Computed values

Re4 cluster adsorbed on clean NiAl(110), energetically best mounded or standing shape | r²SCAN+rVV10 | min. d(Re–Re), intracluster: 2.27 Å | min. distance to a surface nickel atom: 2.46 Å | net Bader charge of the cluster: -0.94 e | total Hirshfeld spin moment of the cluster: 0.5 Bohr magnetons | cluster–support adhesion energy, E_adh (gas-phase cluster fixed in the adsorbed geometry as reference, positive for binding): 9.59 eV